Simulation summary

At the HSE level, MnCoGe (10-10) in P63/mmc (13.9 Å thin film) shows a density of states within about 0.2 eV of the Fermi level of 0.317 states/eV per atom, a spin polarisation near the Fermi level of -2.96 % and a largest spin moment on one atom of 3.828 μB.
At the GGA-PBEsol level, Ti6O in Cmmm shows a density of states within about 0.2 eV of the Fermi level of 0.750 states/eV per atom.